Calculated properties

Q: What does DFT-r2SCAN give for tetragonal La5Ni2Sn in I4/mcm, #140?
A: The minimum Ni–Ni interatomic distance is 2.88 Å, the first-neighbor distance r(La–Ni) is 2.97 Å and the first-neighbor distance r(La–Sn) is 3.45 Å.

Task: estimate the DFT-r2SCAN result for rhombohedral Co4ZnGe2 in R-3m, #166.
Answer: first-neighbor distance r(Co–Ge) 2.31 Å and first-neighbor distance r(Co–Zn) 2.41 Å

Q: What does DFT-r2SCAN give for Dion–Jacobson RbLaNb2O7 in P4/mmm, #123?
A: The first-neighbor distance r(Nb–O) is 1.77 Å, the first-neighbor distance r(La–O) is 2.69 Å and the first-neighbor distance r(Rb–O) is 3.14 Å.

Task: estimate the DFT-r2SCAN result for orthorhombic Nb5Ru6Zn in Cmmm, #65.
Answer: first-neighbor distance r(Nb–Ru) 2.62 Å and first-neighbor distance r(Ru–Zn) 2.69 Å

Task: estimate the DFT-r2SCAN result for orthorhombic Mg2Cu2Ga in Immm, #71.
Answer: minimum Cu–Cu interatomic distance 2.42 Å, first-neighbor distance r(Cu–Ga) 2.43 Å and first-neighbor distance r(Mg–Cu) 2.73 Å

Task: estimate the r2SCAN+U result for HoCu3Fe4O12 in Im-3.
Answer: first-neighbor distance r(Cu–O) 1.87 Å, first-neighbor distance r(Fe–O) 1.99 Å and first-neighbor distance r(Ho–O) 2.56 Å

Q: What does DFT-r2SCAN give for CaPd4Sn12 in Im-3?
A: The first-neighbor distance r(Pd–Sn) is 2.67 Å and the first-neighbor distance r(Ca–Sn) is 3.58 Å.

Q: What does DFT-r2SCAN give for orthorhombic Pd2PtP in Pnma, #62?
A: The first-neighbor distance r(Pt–P) is 2.28 Å and the first-neighbor distance r(Pd–P) is 2.32 Å.

Q: What does DFT-r2SCAN give for tetragonal GdCdSbO in P4/nmm, #129?
A: The first-neighbor distance r(Gd–O) is 2.34 Å and the first-neighbor distance r(Cd–Sb) is 2.90 Å.

Q: What does r2SCAN+U+rVV10 give for Tl2MnUCl8 in P2/m?
A: The first-neighbor distance r(Mn–Cl) is 2.37 Å, the first-neighbor distance r(U–Cl) is 2.60 Å and the first-neighbor distance r(Tl–Cl) is 3.09 Å.

Q: What does r2SCAN+rVV10 give for beta-AgI in P63mc?
A: The first-neighbor distance r(Ag–I) is 2.82 Å.

Task: estimate the r2SCAN+rVV10 result for monoclinic Tb16B4Br23 in C2/m, #12.
Answer: first-neighbor distance r(Tb–B) 2.46 Å and first-neighbor distance r(Tb–Br) 2.80 Å